Simulation summary

Q: What does r²SCAN give for Pd3Pt2Zn (Cmmm)?
A: The color coordinate L* is 87, the a* (CIELAB colour) is 1, the CIE 1976 b* coordinate is 4 and the colour coordinate C* (CIELAB) is 4.

Task: estimate the r²SCAN result for NaVF6 (C2/m).
Answer: energy separation ΔE to the next valence band 0.00 eV